First-principles data

Compound	Method	Remark	Static εzz of the film (z along the normal)
Al2O3(100) (C2/m) on a VN(100) (Fm-3m) substrate	r2SCAN+rVV10	this method missed its lab check	8.10
C2/c Ta2O5(100) on Fm-3m Pt(111)	r2SCAN+rVV10	this method missed its lab check	28.2
P42/mnm MgF2(110) on Fm-3m CoSi2(110)	r2SCAN+rVV10	this method missed its lab check	5.39
YAlO3(110) (Pnma) on a Co(10-11) (P6_3/mmc) substrate	r2SCAN+rVV10	this method missed its lab check	16.1
YOF(0001) (R-3m) on a Co(0001) (P6_3/mmc) substrate	r2SCAN+rVV10	this method missed its lab check	11.3
Si2CN4(100) (Aea2) on a Ti(0001) (P6_3/mmc) substrate, which rearranged	r2SCAN+rVV10	this method missed its lab check	5.12
SrHfO3(010) (Pnma) on an Au(100) (Fm-3m) substrate	r2SCAN+rVV10	this method missed its lab check	28.6
ScAlN2(110) (Pmc2_1) on a NiAl(110) (Pm-3m) substrate	r2SCAN+rVV10	this method missed its lab check	10.3
SiO2(100) (I-42d) on an Al(100) (Fm-3m) substrate	r2SCAN+rVV10	this method missed its lab check	3.77
HfO2(011) (Pbca) on a TiAl(101) (P4/mmm) substrate	r2SCAN+rVV10	this method missed its lab check	20.1
P42/mnm MgF2(110) on P4/mmm TiAl(001)	r2SCAN+rVV10	this method missed its lab check	5.39
BN(110) (F-43m) on a W(110) (Im-3m) substrate	r2SCAN+rVV10	this method missed its lab check	7.13
LaAlO3(110) (Pm-3m) on a NiSi2(110) (Fm-3m) substrate	r2SCAN+rVV10	this method missed its lab check	29.7
ZrO2(101) (P4_2/nmc) on a Pt(111) (Fm-3m) substrate	r2SCAN+rVV10	it rests on a soft mode; this method missed its lab check	47.3
HfO2(010) (Pbca) on a MoO2(100) (P4_2/mnm) substrate, which rearranged	r2SCAN+rVV10	this method missed its lab check	22.6
Zr3GeO8(101) (I-42m) on an Au(111) (Fm-3m) substrate	r2SCAN+rVV10	this method missed its lab check	26.4
P21/c ZrO2(110) on Fm-3m TiN(100)	r2SCAN+rVV10	this method missed its lab check	21.3
Ca(OH)2(0001) (P-3m1) on a Mo(110) (Im-3m) substrate	r2SCAN+rVV10	this method missed its lab check	4.32
Si2CN4(100) (Aea2) on an Al(111) (Fm-3m) substrate	r2SCAN+rVV10	this method missed its lab check	5.12
Pbam PbZrO3(001), distorted by relaxation, on P-6m2 WN(10-12)	r2SCAN+rVV10	it rests on a soft mode; this method missed its lab check	86.6
La2SiO5(010) (P2_1/c) on a Ru(0001) (P6_3/mmc) substrate	r2SCAN+rVV10	this method missed its lab check	14.7
SiO2(100) (I-42d) on a TiAl(101) (P4/mmm) substrate	r2SCAN+rVV10	this method missed its lab check	3.80
LaAlO3(110) (Pm-3m) on a TiN(100) (Fm-3m) substrate	r2SCAN+rVV10	this method missed its lab check	29.7
LaAlO3(01-12) (R-3c) on a Pd(100) (Fm-3m) substrate	r2SCAN+rVV10	this method missed its lab check	26.2
Fd-3m La2Zr2O7(110) on Im-3m W(110)	r2SCAN+rVV10	this method missed its lab check	28.3
Si3N4(10-10) (P6_3/m) on a Ti(0001) (P6_3/mmc) substrate, which rearranged	r2SCAN+rVV10	this method missed its lab check	7.80
LaOF(101) (P4/nmm) on a WSi2(110) (I4/mmm) substrate	r2SCAN+rVV10	this method missed its lab check	13.6
YOF(0001) (R-3m) on a Ni(111) (Fm-3m) substrate	r2SCAN+rVV10	this method missed its lab check	11.3
MgF2(101) (P4_2/mnm) on a Pd(111) (Fm-3m) substrate	r2SCAN+rVV10	this method missed its lab check	4.81
F-43m BN(110) on Im-3m Fe(110)	r2SCAN+rVV10	this method missed its lab check	7.13
ZrO2(001) (P4_2/nmc) on a MoN(10-10) (P6_3mc) substrate	r2SCAN+rVV10	this method missed its lab check	18.2
La2SiO5(010) (P2_1/c) on a Rh(111) (Fm-3m) substrate	r2SCAN+rVV10	this method missed its lab check	14.8